DFT results

We ran GGA-PBE on the (001) face of SnHf in No. 198 (8.4 Å thick layer) and found that its calculated E_gap is 0.00 eV.